1. trigonal Al5 As6 In1 (space group P3̄1m), -2% [11̄00] uniaxial strain: PET-OMat-S (machine-learned potential) energy relative to the unstrained cell 1.848 meV/atom, uniaxial stress, positive in tension -1.487 GPa
2. tetragonal Ga2 N1 P1 (space group P4/mmm), (001)-plane biaxial strain: +2.4%: LAK (remark: doubtful) energy relative to the unstrained cell 11.30 meV/atom
3. orthorhombic Cl3 Cs2 F1 H2 (space group Fmm2), +1.2% [100] uniaxial strain: PET-OMat-S (machine-learned potential) energy relative to the unstrained cell 0.193 meV/atom, uniaxial stress, positive in tension 0.179 GPa
4. La4S2TeSeH4 (space group C2/m), +0.8% biaxial strain in the (001) plane: DFT (r2SCAN) energy relative to the unstrained cell 1.266 meV/atom, mean in-plane stress, positive in tension 1.264 GPa